Simulation summary

Crystal & System & Method & Remark & ΔG at 25 °C from the lower to the upper of the two points defining the ωB97M-V barrier [kJ/mol] \\
\hline
oxidation of the Si-Ge bond in the SiGe cluster model Si(OH)$_{2}$F-GeH$_{3}$ by aqueous peracetic acid & extra explicit H2O: 3, etchant: 1 mol/L, reaction type: multistep oxidation & B3LYP-D4/C-PCM & this method missed its lab check; ωB97M-V's barriers for Ge and SiGe are far above those from measured etch rates & 47.7 \\